Calculated properties

Calculations on a vacancy of O in Si2N2O in Cmc21 (charge +1, spin 1/2, about Cs symmetry) with r²SCAN on HSE06 geometries (remark: this charge is never the stable one) yield a net spin on all the N atoms of 0.34 electrons, a net spin on all the O atoms of 0.03 electrons and a net spin on all the Si atoms of 0.63 electrons.